According to vdW-DF3-opt2, a (100)-oriented surface of ZrTaSi [P4/nmm, no. 129] (9.5 Å thick film) has a calculated electronic band gap of 0.0 eV.
According to HSE, a (100)-oriented surface of Mn2Ga5 [P4/mbm, no. 127] (8.7 Å thick film) has a calculated electronic band gap of 0.0 eV.
At the HSE level, Hf3C2N [P-3m1, no. 164] shows a calculated electronic band gap of 0.0 eV.
At the GGA-PBEsol level, a (100)-oriented surface of Zr6AuAg [I4/mmm, no. 139] (4.5 Å thick film) shows a calculated electronic band gap of 0.0 eV.
According to DFT-LDA, a (110)-oriented surface of beryllium hydride [I-42d, no. 122] (13.9 Å thick film) has a calculated electronic band gap of 4.9 eV.
According to HSE, a (110)-oriented surface of Hf3Zr2CN4 [I4/mmm, no. 139] (9.1 Å thick film) has a calculated electronic band gap of 0.0 eV.
According to DFT-LDA, a (010)-oriented surface of Al2BAs3 [Imm2, no. 44] (22.8 Å thick film) has a calculated electronic band gap of 0.7 eV.
At the r²SCAN level, a (100)-oriented surface of CaTl2I4 [C2/m, no. 12] (6.5 Å thick film) shows a calculated electronic band gap of 3.0 eV.
According to HISS, a (010)-oriented surface of CaMg2S3 [Immm, no. 71] (10.8 Å thick film) has a calculated electronic band gap of 4.7 eV.
According to HSE06+D3, a sheet of ordered In0.25Ga0.75Se0.75S0.25 [Pm, no. 6] (2 monolayers) has a calculated electronic band gap of 2.4 eV.
According to HISS, a (010)-oriented surface of silver gallium telluride [P21/c, no. 14] (8.2 Å thick film) has a calculated electronic band gap of 2.2 eV. When bulk AgGaTe2 (chalcopyrite, I-42d) is measured, the band gap is 1.32 eV (298 K, direct).
According to HSE03, MgPtNiAl [F-43m, no. 216] has a calculated electronic band gap of 0.0 eV.